formula; case; theory; remark; result
amorphous Ga-Zn oxide (Ga:Zn = 5:1); O atom (of those within 4 Å) whose 1s level changes most at an O vacancy holding one H (charge +1); DFT-r2SCAN; "such values missed their lab check; a learned potential made the glass; some sites include a lasting rearrangement of the glass"; "¹⁷O C_Q magnitude (mean of 24 sites) 5.08 MHz; minimum magnitude of the ¹⁷O quadrupolar coupling constant C_Q over 24 sites 2.93 MHz; greatest magnitude of C_Q = e²qQ/h for ¹⁷O among 24 sites 6.79 MHz; variability (1 SD) in the magnitude of the ¹⁷O QCC (C_Q) across 24 sites 0.93 MHz; mean abs(C_Q) of ¹⁷O bonded to 2 Ga and 1 Zn (9 sites) 5.07 MHz; mean abs(C_Q) of ¹⁷O over 12 sites coordinated by 3 Ga 5.32 MHz"
amorphous Ga-Zn-O with Ga:Zn = 1:2; O atom (of those within 4 Å) whose 1s level changes most at an O vacancy holding one H (charge +1); HSE06 on r²SCAN geometries; "such values missed their lab check; a learned potential made the glass; some sites include a lasting rearrangement of the glass"; "¹⁷O C_Q magnitude (mean of 21 sites) 3.40 MHz; minimum magnitude of the ¹⁷O quadrupolar coupling constant C_Q over 21 sites 1.67 MHz; greatest magnitude of C_Q = e²qQ/h for ¹⁷O among 21 sites 6.16 MHz; variability (1 SD) in the magnitude of the ¹⁷O QCC (C_Q) across 21 sites 1.40 MHz; mean abs(C_Q) of ¹⁷O bonded to 1 Ga and 2 Zn (5 sites) 4.92 MHz; mean abs(C_Q) of ¹⁷O bonded to 1 Ga and 3 Zn (10 sites) 2.51 MHz"
amorphous In-Zn-O with In:Zn = 1:2; hydroxyl's O at interstitial H (charge +1); LAK on r²SCAN geometries; "such values missed their lab check; a learned potential made the glass; some sites aren't minima in HSE06; some sites include a lasting rearrangement of the glass"; "¹⁷O C_Q magnitude (mean of 27 sites) 5.31 MHz; minimum magnitude of the ¹⁷O quadrupolar coupling constant C_Q over 27 sites 2.67 MHz; greatest magnitude of C_Q = e²qQ/h for ¹⁷O among 27 sites 7.44 MHz; variability (1 SD) in the magnitude of the ¹⁷O QCC (C_Q) across 27 sites 1.36 MHz; mean abs(C_Q) of ¹⁷O over 3 sites coordinated by 2 In 5.45 MHz; mean abs(C_Q) of ¹⁷O bonded to 2 In and 1 Zn (6 sites) 5.39 MHz"
a-InGaZnO4 obtained at a quenching rate of 270 K ps⁻¹; "O atom (of those within 4 Å) whose 1s level changes most at an O vacancy holding one H (charge -1; with two electrons trapped on metals)"; HSE06 on r²SCAN geometries; "such values missed their lab check; a learned potential made the glass; most sites may ionize in a larger cell; some sites aren't minima in HSE06; some sites include a lasting rearrangement of the glass; most sites are probably less stable than at charge +1"; "¹⁷O C_Q magnitude (mean of 26 sites) 4.20 MHz; minimum magnitude of the ¹⁷O quadrupolar coupling constant C_Q over 26 sites 2.19 MHz; greatest magnitude of C_Q = e²qQ/h for ¹⁷O among 26 sites 6.23 MHz; variability (1 SD) in the magnitude of the ¹⁷O QCC (C_Q) across 26 sites 1.12 MHz; mean abs(C_Q) of ¹⁷O bonded to 1 Ga and 2 Zn (3 sites) 4.83 MHz; mean abs(C_Q) of ¹⁷O bonded to 1 In and 2 Ga (4 sites) 4.44 MHz"
amorphous In-Ga-Zn oxide (In:Ga:Zn = 2:1:2); O atom (of those within 4 Å) whose 1s level changes most at an O vacancy (charge +2); HSE06 on r²SCAN geometries; "such values missed their lab check; a learned potential made the glass; some sites include a lasting rearrangement of the glass"; "¹⁷O C_Q magnitude (mean of 31 sites) 3.80 MHz; minimum magnitude of the ¹⁷O quadrupolar coupling constant C_Q over 31 sites 1.72 MHz; greatest magnitude of C_Q = e²qQ/h for ¹⁷O among 31 sites 6.45 MHz; variability (1 SD) in the magnitude of the ¹⁷O QCC (C_Q) across 31 sites 1.47 MHz; mean abs(C_Q) of ¹⁷O bonded to 2 In and 1 Ga (3 sites) 3.95 MHz; mean abs(C_Q) of ¹⁷O over 5 sites coordinated by 2 In, 1 Ga and 1 Zn 2.94 MHz"
amorphous Ga-Zn oxide (Ga:Zn = 2:1); "O atom (of those within 4 Å) whose 1s level changes most at an O vacancy holding one H (charge -1; with two electrons trapped on metals)"; DFT-r2SCAN; "such values missed their lab check; a learned potential made the glass; some sites may ionize in a larger cell; some sites include a lasting rearrangement of the glass"; "¹⁷O C_Q magnitude (mean of 26 sites) 4.85 MHz; minimum magnitude of the ¹⁷O quadrupolar coupling constant C_Q over 26 sites 2.28 MHz; greatest magnitude of C_Q = e²qQ/h for ¹⁷O among 26 sites 6.11 MHz; variability (1 SD) in the magnitude of the ¹⁷O QCC (C_Q) across 26 sites 1.00 MHz; mean abs(C_Q) of ¹⁷O bonded to 2 Ga and 1 Zn (11 sites) 5.21 MHz; mean abs(C_Q) of ¹⁷O bonded to 2 Ga and 2 Zn (3 sites) 3.22 MHz"
amorphous In-Zn-O with In:Zn = 1:3; "O atom (of those within 4 Å) whose 1s level changes most at an O vacancy holding one H (charge -1; with two electrons trapped on metals)"; HSE06 on r²SCAN geometries; "such values missed their lab check; a learned potential made the glass; most sites may ionize in a larger cell; some sites aren't minima in HSE06; some sites include a lasting rearrangement of the glass; most sites are probably less stable than at charge +1"; "¹⁷O C_Q magnitude (mean of 27 sites) 3.57 MHz; minimum magnitude of the ¹⁷O quadrupolar coupling constant C_Q over 27 sites 1.11 MHz; greatest magnitude of C_Q = e²qQ/h for ¹⁷O among 27 sites 5.96 MHz; variability (1 SD) in the magnitude of the ¹⁷O QCC (C_Q) across 27 sites 1.38 MHz; mean abs(C_Q) of ¹⁷O bonded to 2 In and 2 Zn (3 sites) 2.04 MHz; mean abs(C_Q) of ¹⁷O bonded to 1 In and 2 Zn (6 sites) 5.13 MHz"
amorphous In-Zn-O with In:Zn = 1:5; O atom (of those within 4 Å) whose 1s level changes most at an O vacancy (charge 0); HSE06 on r²SCAN geometries; "such values missed their lab check; a learned potential made the glass; some sites may ionize in a larger cell; some sites include a lasting rearrangement of the glass"; "¹⁷O C_Q magnitude (mean of 24 sites) 2.51 MHz; minimum magnitude of the ¹⁷O quadrupolar coupling constant C_Q over 24 sites 0.86 MHz; greatest magnitude of C_Q = e²qQ/h for ¹⁷O among 24 sites 4.46 MHz; variability (1 SD) in the magnitude of the ¹⁷O QCC (C_Q) across 24 sites 1.13 MHz; mean abs(C_Q) of ¹⁷O bonded to 1 In and 3 Zn (9 sites) 2.34 MHz; mean abs(C_Q) of ¹⁷O over 8 sites coordinated by 4 Zn 2.42 MHz"
a-InGaZnO (In:Ga:Zn = 5:1:6); O atom (of those within 4 Å) whose 1s level changes most at an O vacancy holding one H (charge +1); DFT-r2SCAN; "such values missed their lab check; a learned potential made the glass; some sites include a lasting rearrangement of the glass"; "¹⁷O C_Q magnitude (mean of 21 sites) 3.35 MHz; minimum magnitude of the ¹⁷O quadrupolar coupling constant C_Q over 21 sites 1.57 MHz; greatest magnitude of C_Q = e²qQ/h for ¹⁷O among 21 sites 6.44 MHz; variability (1 SD) in the magnitude of the ¹⁷O QCC (C_Q) across 21 sites 1.35 MHz; mean abs(C_Q) of ¹⁷O bonded to 2 In and 1 Ga (3 sites) 4.47 MHz; mean abs(C_Q) of ¹⁷O bonded to 2 In and 1 Zn (3 sites) 4.98 MHz"
amorphous In-Ga-Zn oxide (In:Ga:Zn = 1:1:4); O atom (of those within 4 Å) whose 1s level changes most at an O vacancy (charge 0); DFT-r2SCAN; "such values missed their lab check; a learned potential made the glass; some sites may ionize in a larger cell; some sites include a lasting rearrangement of the glass"; "mean abs(C_Q) of ¹⁷O over 3 sites coordinated by 1 In, 1 Ga and 2 Zn 2.73 MHz; mean abs(C_Q) of ¹⁷O over 5 sites coordinated by 4 Zn 1.94 MHz"
a-InGaZnO (In:Ga:Zn = 1:3:2); "hydroxyl's O at interstitial H (charge -1; with two electrons trapped on metals)"; LAK on r²SCAN geometries; "such values missed their lab check; a learned potential made the glass; some sites may ionize in a larger cell; some sites include a lasting rearrangement of the glass; most sites are probably less stable than at charge +1"; mean abs(C_Q) of ¹⁷O bonded to 1 In and 1 Zn (4 sites) 6.10 MHz